| Crystal | System | Method | Remark | Log10 of the rate constant of crossing the barrier in s⁻¹ (from the adsorbed state, 400 °C) | Log10 of the rate constant of crossing the barrier in s⁻¹ (from the adsorbed state, 600 °C) | Log10 of the rate constant of crossing the barrier in s⁻¹ (from the adsorbed state, 800 °C) | Log10 of the rate constant of crossing the barrier in s⁻¹ (from the adsorbed state, 1000 °C) |
|---|---|---|---|---|---|---|---|
| stepped Si(001)-2x1:Cl surface, SB steps, rebonded edge structure | reaction SiH2(g) + Cl* → SiH2Cl* (insertion in a surface bond) at a surface Si atom that is rebonded to a step, 4.73 nm² cell | transition-state theory on RPBE//r²SCAN+rVV10 | not checked against measurements; a higher saddle may lie on the way | 5.3 | 7.1 | 8.3 | 9.1 |